DFT results

According to DFT (LDA), trigonal TaReS3Se (space group P3m1) has a density of states within about 0.2 eV of the Fermi level of 0.736 states/eV per atom.
As measured, unstrained CdO (phase not stated) has a band gap of 0.84 eV (low-temperature data where available). According to DFT-PBEsol, wurtzite cadmium(II) oxide (+4.5% biaxial strain in the (10-10) plane) has a theoretical band gap of 0.00 eV.
At the PET-MAD-S 1.6 (machine-learned potential) level, tetragonal cesium silver chloride (Cs5AgCl4) (space group I4/mmm) (-0.8% uniaxial strain along [001]) shows an energy relative to the unstrained cell of 0.253 meV/atom and a uniaxial stress, positive in tension of -0.240 GPa.
According to DFT-r2SCAN, hexagonal MnIn intermetallic (space group P6/mmm) has a density of 6.613 g/cm³, a mean distance to the nearest neighbour of 2.820 Å, a lattice constant a of 5.607 Å, a lattice constant c of 4.697 Å and a mean distance from the In site to its 6 nearest neighbours of 2.836 Å.
At the DFT-HSE06 level, monoclinic manganese tin selenide (Mn2SnSe4) (space group P2/m) shows an energy of formation of -0.75 eV/atom.
According to PET-OMat-S (machine-learned potential), Zr2NbMoN4 (space group Pmm2) has a bulk modulus of 267 GPa.
At the PET-OMat-S (machine-learned potential) level, tetragonal InAl2PAs2 (space group I-4m2) shows a volume of 24.4 Å³/atom.
At the DFT-r2SCAN level, cubic cobalt silicide (Co3Si) (space group Pm-3m) (+1.5% biaxial strain in the (111) plane, other dimensions held) shows a mean distance to the nearest neighbour of 2.499 Å, a shortest distance from Co to its first shell of neighbours of 2.499 Å and a longest distance from Co to its first shell of neighbours of 2.524 Å.
At the DFT-PBEsol level, orthorhombic Ta3Rh5 intermetallic (space group Cmmm) shows an energy of formation of -0.53 eV/atom.
According to DFT-PBEsol, tetragonal TiNb2CN2 (space group I4/mmm) (remark: without LO-TO splitting) has a top optical phonon of 722 cm-1.
At the WC level, RuAl5 (space group I4/mcm) (on the lattice of CoAl5) shows a density of states within about 0.4 eV of the Fermi level of 0.415 states/eV per atom.
According to DFT-HSE06, orthorhombic GaAlB2P4 (space group Amm2) (-3% biaxial strain in the (001) plane, other dimensions held) has a theoretical smallest direct gap of 1.349 eV, an energy relative to the unstrained cell of 25.70 meV/atom and a mean in-plane stress, positive in tension of -9.295 GPa.
At the DFT-HSE06 level, Sn2CN4 (space group Aea2) shows a theoretical band gap of 2.95 eV.
According to r2SCAN+rVV10, palmierite-type Ba3Nb2O8 (-1% biaxial strain in the (10-10) plane) has a theoretical smallest direct gap of 5.403 eV.
At the DFT-PBEsol level, trigonal MgCd3S3Se (space group P3m1) (at 1 GPa) (remark: doubtful) shows a mean electronic relative permittivity of 5.903 and a long-wavelength refractive index (mean over directions) of 2.430.
At the r2SCAN+rVV10 level, tetragonal titanium cobalt silicide (TiCoSi) (space group P4/nmm) (at 10 GPa) shows a theoretical band gap of 0.00 eV.